DFT results

Q: What does r2SCAN with HSE06 band edges give for a Ru interstitial in anatase TiO2 in I41/amd (remark: a lower state may be missing; less sure for a partly filled d or f shell; the host's gap is unsure)?
A: The transition level ε(+3/+2) measured from the VBM is 2.40 eV, the transition level ε(+3/+2) measured down from the CBM is 1.23 eV, the transition level ε(+2/0) measured from the VBM is 3.32 eV and the transition level ε(+2/0) measured down from the CBM is 0.32 eV.

Task: estimate the ωB97X-D3(BJ) result for the product complex of the gas-phase ligand exchange SiHCl3 + Al(N(CH3)2)3 → SiHCl2N(CH3)2 + Al(N(CH3)2)2Cl (singlet).
Answer: interatomic distance R(Si-Cl) for the bond cleaved during the reaction 4.04 Å, Mayer bond index of the Si-Cl bond that the reaction cleaves 0.00, interatomic distance R(Al-N) for the bond cleaved during the reaction 1.97 Å, Mayer bond index of the Al-N bond that the reaction cleaves 0.63, Si–N separation for the bond created by the reaction 1.85 Å and Si-N Mayer bond order (bond formed by the reaction) 0.83

Q: What does HSE06 on r2SCAN geometries give for an O atom (bonded to 1 Ga and 2 Zn; 3.05 Å from the defect) at an O vacancy (charge 0; the missing O was bonded to 1 In, 1 Ga and 1 Zn; nearest metals Ga at 1.4 Å, In at 1.8 Å, Zn at 2.4 Å, Zn at 3.2 Å and Zn at 3.3 Å) in amorphous oxide with a metal composition of In:Ga:Zn = 1:1:2 (remark: such values missed their lab check; a learned potential made the glass)?
A: The ¹⁷O QCC (C_Q) is 4.79 MHz.

Task: estimate the transition-state theory on rev-vdW-DF2//r2SCAN+rVV10 result for WCl5 adsorbed on a full inhibitor layer of acetylacetone (enol) (bound by Hacac → C5H7O2* + ½ H2; 2.7 per nm²), less one molecule per cell, on bare W(110) slab (1.48 nm² surface unit cell) (remark: not checked against measurements; with estimated vibrations).
Answer: Arrhenius desorption activation energy of the intact molecule at 400 °C 5.49 eV, common logarithm of k_des in s⁻¹ for the molecularly adsorbed species leaving intact at 250 °C -35.3, common logarithm of k_des in s⁻¹ for the molecularly adsorbed species leaving intact at 400 °C -23.5 and common logarithm of k_des in s⁻¹ for the molecularly adsorbed species leaving intact at 550 °C -16.1

Task: estimate the r2SCAN+rVV10//rev-vdW-DF2 result for the reaction 2 Ni(iPr-dad)2(g) + 1/2 Si2Cl6(g) → Ni2Si(s) + 2 iPr-dad(g) + 2 CH3CHCH2(g) + 2 CH2CCH2(g) + 4 HCN(g) + 5/2 H2(g) + 3 HCl(g) (iPr-dad: 1,4-diisopropyl-1,4-diazabutadiene) (remark: this method missed its lab check, putting depositions too far uphill).
Answer: reaction energy from total electronic energies 14.79 eV, thermodynamic driving force as ΔG of reaction at 200 °C, each gas at 1 bar 2.95 eV, thermodynamic driving force as ΔG of reaction at 300 °C, each gas at 1 bar 0.82 eV and thermodynamic driving force as ΔG of reaction at 400 °C, each gas at 1 bar -1.30 eV

Q: What does RPBE on rescaled r2SCAN geometries give for the Ti-Al compound TiAl in P4/mmm (indices refer to the four-atom unit cell) (remark: not checked against measurements)?
A: The bulk ballistic G/A along [001] (T = 300 K) is 0.716 ×10¹⁵ S/m².

Q: What does optB88-vdW//rev-vdW-DF2 give for CH3C(CH2)CH3(ads) → CH3C(CH2)CH2(ads) + H(ads) on Si-terminated Mo3Si(110) (remark: not checked against measurements)?
A: The reaction energy E_rxn, non-interacting separate adsorbates is 0.09 eV.

Task: estimate the ωB97M-V/SMD//B3LYP-D4 result for the oxidation by aqueous H2O2 of the Si–Si bond in silicon modeled as a Si(OH)3–SiH3 cluster (reactants plus 2 explicit H2O, etchant conc. 1 M, multistep oxidative route) (remark: this method missed its lab check; in ωB97M-V/SMD it lies below a neighboring minimum, so is no barrier from that side).
Answer: first transition-state Gibbs energy referenced to infinitely separated reactants (silicon–oxygen bond formation and 2 hydrogen transfers, 25 °C) 77.7 kJ mol⁻¹ and ΔG(separated reactants → TS2) at 25 °C (H transfer) 76.8 kJ mol⁻¹

Q: What does transition-state theory on rev-vdW-DF2//r2SCAN+rVV10 give for tetrakis(dimethylamido)hafnium adsorbed on a full inhibitor layer of ethanol (bound by EtOH → C2H5O* + ½ H2; 4.2 per nm²) on bare Pt(111) slab (A = 1.67 nm², P = 10 Pa) (remark: not checked against measurements; the reference layer relaxed to a lower form; with estimated vibrations)?
A: The log10(equilibrium coverage) of the molecularly adsorbed species at 250 °C, as a fraction of sites and with reactions neglected is -15.8.

Q: What does HISS give for a molecule of H2 occupying an interstice in an amorphous oxide of In and Ga in the atomic ratio 3:1 (relative to H2 in the gas phase, Fermi level at the CBM, averaged over positions next to voids) (remark: a learned potential made the glass; not checked against measurements)?
A: The formation energy of intact H2 in charge state 0 is 0.28 eV.

Q: What does HSE06 give for one added water molecule (whole or as two hydroxyls) in amorphous In-Ga oxide (In:Ga = 2:1) (at a site beside a void where it rests at charge 0 as two hydroxyls, with O bonded to In at 2.12 Å, In at 2.27 Å, In at 2.50 Å, and O bonded to Ga at 1.99 Å, In at 2.12 Å) (remark: a learned potential made the glass; not checked against measurements, and a related check on crystals missed; one site in one model)?
A: The energy of the dissociated state (two OH groups) relative to the molecular state is -0.39 eV.

Q: What does r²SCAN give for CaF2 in Fm-3m (fluorite-type structure, in tension along [111], other stresses relaxed) (remark: not checked against measurements; approximate; only a few wavevectors were tested)?
A: The ideal strength (true stress, limited by phonon instability) is 6.36 GPa and the relative elongation ΔL/L0 at the first loss of stability is 11.2 %.

Q: What does r²SCAN give for the 13 O atoms (those within 4 Å of the defect) at an O vacancy (charge 0; the missing O was bonded to 1 In and 2 Ga; nearest metals Ga at 1.6 Å, Ga at 1.8 Å, In at 2.2 Å, Ga at 3.2 Å and Ga at 3.5 Å) in indium gallium oxide (amorphous, 1 In per 2 Ga) (remark: not checked against measurements; a learned potential made the glass)?
A: The mean initial-state O 1s core-level shift (CLS) in binding energy vs. the same atoms without the defect is 0.05 eV.

Q: What does HSE06 give for S on Si's site in zinc-blende SiGe in F-43m (an ordered alloy, in its lowest form at each charge) (remark: not checked against measurements)?
A: The elastic dipole P at charge +2, Fermi level at the valence band maximum, with Pij = P δij (positive for expansion of the host) is 2.3 eV.

Q: What does ωB97X-D3(BJ) give for gaseous BHI⁺ (singlet, cation of: hydridoiodoboron)?
A: The vibrational wavenumber in the harmonic approximation (mode 1 out of 4, lowest first) is 686 cm-1, the vibrational wavenumber in the harmonic approximation (mode 2 out of 4, lowest first) is 686 cm-1, the vibrational wavenumber in the harmonic approximation (mode 3 out of 4, lowest first) is 835 cm-1 and the vibrational wavenumber in the harmonic approximation (mode 4 out of 4, lowest first) is 2844 cm-1.

Task: estimate the PBE0-D3(BJ) result for the gas-phase reaction VO(NEtMe)3 → VO(NEtMe)2 + NEtMe.
Answer: d_reactant(V-N), leaving ligand 1.847 Å, total WMBO to the leaving ligand 0.95, relaxed force constant (1/compliance constant) of the scissile bond 339 N/m, total Bader charge of the departing ligand in the reactant complex -0.42 e and vertical bond dissociation energy, electronic energy only 328 kJ mol⁻¹

Q: What does r²SCAN give for Mg incorporated on the Ta sublattice in ferroelectric LiTaO3 (remark: this charge state isn't settled)?
A: The shortest Mg–O separation, defect charge +3 is 1.90 Å, the Mg displacement from the ideal lattice site, charge state +3 is 0.38 Å, the shortest Mg–O separation, defect charge +1 is 1.88 Å, the Mg displacement from the ideal lattice site, charge state +1 is 0.54 Å, the shortest Mg–O separation, defect charge 0 is 1.90 Å and the Mg displacement from the ideal lattice site, charge state 0 is 0.45 Å.

Q: What does PBE0-D3(BJ)//ωB97X-D3(BJ) give for the gas-phase dissociation Ru(chd)(CO)3 → Ru(chd)(CO)2 + CO (chd: 1,3-cyclohexadiene) (remark: not checked against measurements)?
A: The BDE(0 K) is 1.82 eV.

Q: What does HSE06 (partly with r2SCAN force constants) + T-matrix and Boltzmann transport give for an O interstitial in zinc-blende AlP (q = -2, n_def = 1 × 10²⁰ cm⁻³, no scattering by free carriers) (remark: the same calculation in r2SCAN missed its lab check on dopants that give free carriers; the defect's scattering is probably a little low)?
A: The average inverse relaxation time for phonon-defect scattering at 1 THz (force-constant change ΔK only) is 0.20 ns⁻¹, the average inverse relaxation time for phonon-defect scattering at 1.5 THz (force-constant change ΔK only) is 1.1 ns⁻¹, the average inverse relaxation time for phonon-defect scattering at 2 THz (force-constant change ΔK only) is 3.9 ns⁻¹, the average inverse relaxation time for phonon-defect scattering at 3 THz (force-constant change ΔK only) is 29 ns⁻¹, the average inverse relaxation time for phonon-defect scattering at 4 THz (force-constant change ΔK only) is 120 ns⁻¹ and the average inverse relaxation time for phonon-defect scattering at 6 THz (force-constant change ΔK only) is 100 ns⁻¹.

Q: What does PBE0-D3(BJ) give for the gas-phase reaction BH2Me → BH + CH4?
A: The transition-state imaginary wavenumber (magnitude) is 933 cm-1, the breaking B-H bond length in the transition state is 1.293 Å, the breaking B-C bond length in the transition state is 2.043 Å and the RTS(C-H) for bond formation is 1.312 Å.

Task: estimate the HSE06 on r2SCAN+rVV10 geometries result for an isolated slab with 6 metal-atom layers built from bulk ferroelectric Pca21 Hf0.5Zr0.5O2 in the (001) orientation (P ∥ c, alternating Hf/Zr planes, 3 H2O(ads) per face and 1 H⁺ moved (P+ face → P− face) per 26 Å²) (remark: not checked against measurements; some molecules are loosely bound and turn easily; sensitive to the arrangement of H; the k-mesh can miss a band edge).
Answer: E_vac − E_CBM(bulk) at the positive polar face 1.42 eV and electron affinity of the P− face measured from the bulk EC 0.36 eV

Task: estimate the r2SCAN+rVV10 result for AlCl3 adsorbed on Si(111), with one CH3 on each top Si atom (coverage 0.87 per nm², intact) (remark: not checked against measurements; counts from the monomer, though the vapour can be largely dimers).
Answer: Ead (negative values indicate attraction to the surface) -0.60 eV

Task: estimate the PBE0-D3(BJ)//ωB97X-D3(BJ) result for the gas-phase dissociation SiMeCl2 → SiCl2 + CH3 (remark: not checked against measurements).
Answer: BDE(0 K) 2.17 eV

Task: estimate the rev-vdW-DF2 result for the I-transfer step from adsorbed SiI(CH3)3 to the Cu(111) surface, SiI(CH3)3* → Si(CH3)3* + I*.
Answer: Si-I bond length in the transition state (breaking bond) 3.02 Å, rigid-slab imaginary frequency at the first-order saddle point, given as a positive number 113 cm-1, net charge on the adsorbate at the saddle point (Bader partitioning) 0.00 e and ZPVE correction to the forward barrier height -0.02 eV

Task: estimate the r2SCAN+rVV10 result for a free-standing (110) film of 5 cation layers cut from polar orthorhombic (Pmn21) HfO2 (indexed on a 3.4 × 5.1 × 3.8 Å cell, with 4 H2O taken up on each face per 47 Å² cell) (remark: not checked against measurements; sensitive to the arrangement of H).
Answer: absolute vacuum-level difference between the two surfaces 0.01 eV and change in ionization potential relative to the bare film (from the bulk VBM, averaged over both surfaces) -1.34 eV

Q: What does optB88-vdW//rev-vdW-DF2 give for an adlayer of SiH3 on the Si termination of TaSi2(10-12) (1.53 nm² surface supercell) (remark: not checked against measurements; the surface itself rearranges; at best metastable in rev-vdW-DF2)?
A: The E_form per adsorbate (mean, 9.2 nm⁻², reference states SiH4(g), H2(g)) is -0.10 eV.

Task: estimate the HSE06 result for interstitial B in alpha-quartz SiO2 in P3221 (charge +2, spin 1/2, about C1 symmetry, nucleus: O with 2 Si at 1.61 to 1.62 Å, 3.14 Å from the atom with the most spin) (remark: this charge is never the stable one).
Answer: l = 1 component of the spin population in the atom's PAW sphere 0.008 electrons

Q: What does DD-r2SCAN give for vacancy-assisted diffusion of substitutional O on N sites in wurtzite AlN (path: the lowest for long-range travel within one plane, charge +2) (remark: the pair may not be bound; a rival form or path lies close; not checked against measurements)?
A: The minimum eigenvalue of ΔPij = Pij(saddle) − ⟨Pij(ground state)⟩, averaged over orientations, P being the elastic dipole tensor (positive for expansion) is -4.3 eV, the middle eigenvalue of ΔP = P_saddle − ⟨P_ground state⟩, with ⟨ ⟩ the average over orientations (positive for lattice expansion) is 1.3 eV and the largest principal value of the saddle-point elastic dipole tensor relative to the orientationally averaged ground-state dipole tensor (positive for lattice expansion) is 12.1 eV.

Task: estimate the r²SCAN result for an O atom (bonded to 1 In, 1 Ga and 2 Zn; 2.87 Å from the defect) at an O vacancy (charge 0; the missing O was bonded to 1 In, 1 Ga and 2 Zn; nearest metals Ga at 1.5 Å, Zn at 1.7 Å, In at 2.3 Å, Zn at 2.6 Å and Zn at 3.3 Å) in amorphous InGaZnO4 (remark: such values missed their lab check; a learned potential made the glass).
Answer: ¹⁷O QCC (C_Q) 1.18 MHz and electric field gradient asymmetry parameter 0.52

Q: What does PBE0-D3(BJ)//ωB97X-D3(BJ) give for the gas-phase dissociation tBu-amd → (CH3)2CNC(CH3)NC(CH3)3 + CH3 (parent molecule: the neutral radical of the N,N'-di-tert-butylacetamidinato ligand) (remark: not checked against measurements)?
A: The BDE(0 K) is 0.79 eV.

Task: estimate the vdW-DF2 result for NEt3 adsorbed on bare θ-TaN(0001), ending in Ta (associative (non-dissociative) adsorption at 1.12 nm⁻²) (remark: the same calculation in r2SCAN+rVV10 missed its lab check; the surface is metastable, as it has a lower form).
Answer: Ead (negative values indicate attraction to the surface) -0.54 eV

Q: What does B2GP-PLYP-D3(BJ)//ωB97X-D3(BJ) give for gaseous CF2Br2 (name: dibromodifluoromethane)?
A: The vertical IE is 10.90 eV and the adiabatic ionization energy is 10.56 eV.